First-principles data

[PBE+U] Dy3EuZn5Si6 (Cmc2_1, No. 36): lattice constant a = 4.188 Å, lattice constant b = 18.59 Å, lattice constant c = 15.25 Å
[LDA (VWN)] InGaPSb (P3m1, No. 156), (0001) in-plane biaxial strain of +1%: calculated band gap = 0.0 eV
[PET-MAD-S 1.6 (machine-learned potential)] Hf2Mo2CN3 (R-3m, No. 166): shear modulus (Hill average) = 140.1 GPa, Young's modulus (Hill average) = 353.7 GPa, elastic constant C11 = 445.7 GPa, elastic constant C12 = 174.1 GPa, elastic constant C13 = 142.5 GPa, elastic constant C33 = 423.8 GPa
[r²SCAN] K2LiMnF6 (I4/mmm, No. 139): magnetic moment = 0.0 μB/atom
[GGA-PBEsol] MoIrGe2 (P2_1, No. 4): formation energy = -0.2 eV/atom
[WC] InAl2P3 (P3m1): calculated smallest direct gap = 1.817 eV
[GFN1-xTB (tight binding)] CoNi4Si10 (R-3m, No. 166), +0.75% axial strain in the [0001] direction: volume = 15 Å³/atom
[r²SCAN] NaLi2CuHfSe4 (P-42m, No. 111): electron effective mass = 0.88 m_e
[MACE-MPA-0 (machine-learned potential)] ScCdInO4 (Imma, No. 74): volume = 14 Å³/atom
[GGA-PBEsol] ZnGePAs (P3m1, No. 156): formation energy = -0.1 eV/atom
[PET-OMat-S (machine-learned potential)] ZrTiTe4, sheet, +3% biaxial strain in its plane: energy relative to the unstrained cell = 12.19 meV/atom, mean in-plane stress, positive in tension = 1.417 N/m
[GGA-PBE] MgLaLuO4 (I4mm, No. 107): calculated smallest direct gap = 3.065 eV
[GW (G₀W₀@PBE)] BiAlO3 (P4mm, No. 99): calculated smallest direct gap = 3.368 eV
[SevenNet-l3i5 (machine-learned potential)] SnS (Pnma), +1% uniaxial strain along [001] (remark: without LO-TO splitting): highest zone-center phonon = 264 cm-1
[BLYP] HfZrO4 (Pmmn), +2% uniaxial strain along [010]: volume = 12 Å³/atom
[MACE-MPA-0 (machine-learned potential)] TiCoCu2 (Pmmm, No. 47), +1.5% axial strain in the [100] direction: volume = 13 Å³/atom
[PET-OMat-S (machine-learned potential)] Ni2Al5 (R-3m, No. 166), (0001) in-plane biaxial strain of -0.8%: volume = 14 Å³/atom
[GGA-PBEsol] VTaO4 (Cmmm, No. 65), at p = 15 GPa: lattice constant a = 6.439 Å, lattice constant b = 6.514 Å, lattice constant c = 2.943 Å, density = 7.962 g/cm³, mean distance to the nearest neighbour = 1.939 Å
[LDA] HP3-silicon(IV) sulfide, (001) in-plane biaxial strain of +1.5%: calculated smallest direct gap = 2.799 eV
[PBE+D3(BJ)] Al4PAs3 (Cm, No. 8): formation energy = -0.5 eV/atom
[MACE-MPA-0 (machine-learned potential)] CuGaO2 (copper(I) gallium oxide) (P-6m2, No. 187): lowest optical phonon at the zone centre (negative if imaginary) = 92.39 cm⁻¹
[GGA-PBE] ScSbSe3, two-dimensional structure: mean distance to the nearest neighbour = 2.739 Å, height between the outermost atoms = 6.561 Å, lattice constant a = 3.978 Å, mean distance from the Sc site to its 6 nearest neighbours = 2.756 Å
[r²SCAN] Si5GeN8 (Cc, No. 9), uniaxial ε_[100] = -2.4%, ε⊥ = 0: electron effective mass = 0.52 m_e
[LDA] SnGe2O6 (C222, No. 21), at p = 2.5 GPa: volume = 17 Å³/atom
[SCAN] cubic perovskite SrNbO3 (Pm-3m, No. 221), (001) in-plane biaxial strain of +2.4% (remark: doubtful: it includes the strain energy of another functional's geometry): energy relative to the unstrained cell = 26.76 meV/atom
[AM05] In3GaAsSb3 (Pmm2, No. 25): formation energy = -0.1 eV/atom
[PW91] cubic LaCoO3 (Pm-3m): density of states within about 0.2 eV of the Fermi level = 0.830 states/eV per atom, spin polarisation near the Fermi level = -79.21 %
[GGA-PBEsol] PdPBr (P212121), -1% biaxial strain in the (100) plane (remark: doubtful: the gap is so narrow that the bands may be crossed or inverted): calculated smallest direct gap = 0.359 eV
[MACE-MPA-0 (machine-learned potential)] NbV3O8 (Cmmm, No. 65), +2.25% [001]/[010] shear strain: energy relative to the unstrained cell = 1.441 meV/atom, shear stress = 1.875 GPa
[GGA-PBEsol] DyNbS4 (I-4m2): magnetic moment = 0.8 μB/atom
[GGA-PBE] TiGe (P6_3/mmc, No. 194): volume = 22 Å³/atom
[r2SCANh] Pb2TiZrO6 (Amm2, No. 38): calculated band gap = 3.4 eV